optPBE-vdW predicts that the (10-10) face of hexagonal Laves phase MgIr2 (4.5 Å thick film) (remark: doubtful: it includes the strain energy of another functional's geometry) has a γ_surf of 1.90 J/m^2.
HSE predicts that the (100) face of TaFeSi (Pnma) (9.2 Å thick film) (remark: doubtful: it includes the strain energy of another functional's geometry) has a γ_surf of 2.07 J/m^2.
r²SCAN predicts that the (100) face of ReCr2O6 (P42/mnm) (4.5 Å thick film) has a γ_surf of 1.66 J/m^2.
r²SCAN+SOC predicts that the (110) face of WIr (P4/mmm) (7.8 Å thick film) has a γ_surf of 3.68 J/m^2.
HSE predicts that the (11-20) face of KTlAu2Te2 (P-3m1) (11.6 Å thick film) (remark: doubtful: it includes the strain energy of another functional's geometry) has a γ_surf of 0.21 J/m^2.
MACE-MPA-0 (machine-learned potential) gives the (100) face of NiCu5 (C2/m) (7.5 Å thick film) a γ_surf of 1.57 J/m^2.
HSE predicts that the (11-20) face of Zr2PbC (P63/mmc) (6.7 Å thick film) (remark: doubtful: it includes the strain energy of another functional's geometry) has a γ_surf of 1.94 J/m^2.
PET-OMat-S (machine-learned potential) gives the (10-11) face of Fe2Sb3 (R-3c) (5.2 Å thick film) a γ_surf of 0.40 J/m^2.